| formula | case | method | remark | result |
|---|---|---|---|---|
| amorphous In-Zn-O with In:Zn = 5:1 | O atom (bonded to 3 In at 2.00 to 2.12 Å), quenched structure 4, no defects | r2SCAN meta-GGA | such values missed their lab check; a learned potential made the glass | NQCC C_Q for ¹⁷O 4.25 MHz; η (EFG) 0.67 |
| amorphous In-Ga-Zn-O (In:Ga:Zn = 1:1:4) | O atom (bonded to 1 In and 3 Zn; 2.88 Å from the defect) at an O vacancy holding one H (charge -1; as H on metal; the missing O was bonded to 1 Ga and 2 Zn; nearest metals Zn at 1.4 Å, Ga at 1.8 Å, Zn at 2.0 Å, Zn at 3.4 Å and In at 3.6 Å) | HSE06 on r2SCAN geometries | such values missed their lab check; a learned potential made the glass; it may ionize in a larger cell; metals trap two of the electrons, and in HSE06 such forms are almost never as stable as charge +1 | NQCC C_Q for ¹⁷O -2.62 MHz |
| amorphous In-Zn-O with In:Zn = 1:3 | O atom (bonded to 2 In and 2 Zn; 3.33 Å from the defect) at interstitial H (charge +1; as a hydroxyl; nearest metals Zn at 2.4 Å, Zn at 2.4 Å, Zn at 2.6 Å, Zn at 2.6 Å and In at 2.6 Å) | LAK on r2SCAN geometries | such values missed their lab check; a learned potential made the glass | NQCC C_Q for ¹⁷O 2.29 MHz |
| amorphous In-Ga-Zn-O (In:Ga:Zn = 1:4:1) | O atom (bonded to 1 Ga and 3 Zn; 3.67 Å from the defect) at interstitial H (charge +1; as a hydroxyl; nearest metals Ga at 2.3 Å, Ga at 2.4 Å, Ga at 2.7 Å, Ga at 3.0 Å and Ga at 3.0 Å) | LAK on r2SCAN geometries | such values missed their lab check; a learned potential made the glass; the sign means little, as η is near 1 | NQCC C_Q for ¹⁷O 3.28 MHz |
| amorphous Ga-Zn-O with Ga:Zn = 5:1 | O atom (bonded to 2 Ga and 1 Zn; 2.74 Å from the defect) at interstitial H (charge +1; as a hydroxyl; nearest metals Ga at 2.4 Å, Ga at 2.4 Å, Ga at 2.4 Å, Ga at 2.5 Å and Ga at 2.9 Å) | r2SCAN meta-GGA | such values missed their lab check; a learned potential made the glass | NQCC C_Q for ¹⁷O 3.71 MHz; η (EFG) 0.84 |
| amorphous In-Ga-O with In:Ga = 1:1 | O atom (bonded to 3 Ga; 2.63 Å from the defect) at an O vacancy with one H 2.4 Å away (charge -1; as H on metal; the missing O was bonded to 1 In and 2 Ga; the metals nearest to the vacant site are Ga at 1.3 Å, In at 1.9 Å, Ga at 2.2 Å, Ga at 3.6 Å and In at 3.6 Å) | HSE06 on r2SCAN geometries | such values missed their lab check; a learned potential made the glass; metals trap two of the electrons, and in HSE06 such forms are almost never as stable as charge +1; the sign means little, as η is near 1 | NQCC C_Q for ¹⁷O 5.41 MHz |
| amorphous In-Ga-O with In:Ga = 1:2 | O atom (bonded to 1 In and 2 Ga at 1.82 to 2.07 Å), quenched structure 6, no defects | HSE06 on r2SCAN geometries | such values missed their lab check; a learned potential made the glass | NQCC C_Q for ¹⁷O 5.32 MHz |
| amorphous In-Zn-O with In:Zn = 2:1 | O atom (bonded to 2 In and 1 Zn; 2.82 Å from the defect) at an O vacancy with one H 3.7 Å away (charge -1; as H on metal; the missing O was bonded to 1 In and 2 Zn; the metals nearest to the vacant site are Zn at 1.7 Å, In at 1.8 Å, Zn at 1.8 Å, Zn at 3.0 Å and In at 3.4 Å) | HSE06 on r2SCAN geometries | such values missed their lab check; a learned potential made the glass; it may ionize in a larger cell; metals trap two of the electrons, and in HSE06 such forms are almost never as stable as charge +1 | NQCC C_Q for ¹⁷O 5.46 MHz |
| amorphous In-Ga-Zn-O (In:Ga:Zn = 2:3:1) | O atom (bonded to 1 In and 2 Ga at 1.86 to 2.08 Å), quenched structure 6, no defects | r2SCAN meta-GGA | such values missed their lab check; a learned potential made the glass | NQCC C_Q for ¹⁷O 5.42 MHz; η (EFG) 0.36 |
| amorphous In-Ga-Zn-O (In:Ga:Zn = 1:3:6) | O atom (bonded to 2 Ga and 1 Zn at 1.83 to 2.07 Å), quenched structure 6, no defects | HSE06 on r2SCAN geometries | such values missed their lab check; a learned potential made the glass | NQCC C_Q for ¹⁷O 6.04 MHz |
| amorphous Ga-Zn oxide (Ga:Zn = 1:2) | O atom (bonded to 4 Zn; 2.83 Å from the defect) at an O vacancy holding one H (charge -1; as H on metal; the missing O was bonded to 4 Zn; nearest metals Zn at 1.8 Å, Zn at 1.8 Å, Zn at 2.0 Å, Zn at 2.2 Å and Ga at 3.1 Å) | HSE06 on r2SCAN geometries | such values missed their lab check; a learned potential made the glass; it may ionize in a larger cell; metals trap two of the electrons, and in HSE06 such forms are almost never as stable as charge +1 | NQCC C_Q for ¹⁷O 2.63 MHz |
| amorphous Ga-Zn-O with Ga:Zn = 2:1 | O atom (bonded to 2 Ga and 1 Zn; 3.19 Å from the defect) at an O vacancy (charge +2; the missing O was bonded to 2 Ga and 1 Zn; nearest metals Ga at 1.9 Å, Ga at 2.0 Å, Zn at 2.0 Å, Zn at 3.2 Å and Ga at 3.3 Å) | LAK on r2SCAN geometries | such values missed their lab check; a learned potential made the glass; includes a lasting rearrangement of the glass | NQCC C_Q for ¹⁷O 4.64 MHz |